Simulation summary

| Formula | Space group | Method | Remark | Energy relative to the composition-weighted average of As$_{2}$S$_{3}$ and Bi$_{2}$S$_{3}$ in their Pnma forms [meV/atom] |
|---|---|---|---|---|
| orthorhombic BiAsS$_{3}$ | Pmn2$_{1}$ | HSE06+D3(BJ) | doubtful: it includes the strain energy of another functional's geometry | 48.83 |
| Bi7AsS12 | Pm | PET-OMAD-S+D3(BJ) (machine-learned potential) | doubtful: the cell and its end members may not have kept one structure | 13.18 |